{"compound": "hexagonal La2O3", "space_group": "#164", "system": "iron substitutional on lanthanum (Fe_La), charge +3, spin 2, about C1 symmetry, nucleus: Fe with 4 O at 1.70 to 1.73 Å, part of the defect and with the most spin", "method": "DD-PBE0 on HSE06 geometries", "remark": "transition-metal guests' couplings missed their lab check; this charge is never the stable one; a lower, rearranged state exists; the orbital term is left out, and may be large", "⁵⁷Fe Fermi contact coupling [MHz]": -9.88, "iron-57 axial hyperfine constant (A∥ − A_iso)/2 [MHz]": -1.35}